Crystal & Space group & Method & Remark & Bulk-to-shear modulus ratio & P-wave velocity VP [km s⁻¹] & Shear wave velocity [km s⁻¹] & Mean acoustic wave velocity [km s⁻¹] & θD [K] & Glass limit of κ_lat [W/m-K] \\
\hline
La3Zn8 & Immm & r2SCAN & metallic, and in good metals electrons carry most of the heat & 2.59 & 3.89 & 1.96 & 2.20 & 235 & 0.56 \\